DFT results

DFT-r2SCAN run on GaAs, vacancy-Mg pair (Vac(Ga)–Mg(Ga)), charge -2 finished: Bader charge of As (one atom 1.5 Å from the defect's centre) = -0.62 e, Bader charge of As (mean over 2 atoms 2.9 Å from the defect's centre) = -0.57 e, Bader charge of As (mean over 2 atoms 3.3 Å from the defect's centre) = -0.95 e, Bader charge of Ga (mean over 2 atoms 3.4 Å from the defect's centre) = 0.61 e, Bader charge of Ga (mean over 2 atoms 3.5 Å from the defect's centre) = 0.64 e, Bader charge of As (one atom 3.7 Å from the defect's centre) = -0.41 e
r²SCAN on r²SCAN+rVV10 geometries run on bare In0.5Ga0.5As(110) surface, surface As atom (bonded to 2 Ga and In, and to F of the adsorbate; 0.7 Å below the adsorbate-free surface's top heavy atom) beside reacted SF6 (split into F3S (with no bond to the surface), F (on In), F (on As) and F (on Ga)), coverage 0.69 per nm² (remark: the alloy is an ordered stand-in; other products may be lower) finished: Bader charge of As (ground state) = 0.06 e, Bader charge of As (with the core hole, counting its charge) = 0.04 e
DFT-r2SCAN run on AlAs, arsenic–aluminum divacancy (Vac(As)–Vac(Al)), charge 0 finished: Bader charge of As (mean over 2 atoms 5.1 Å from the defect's centre) = -2.00 e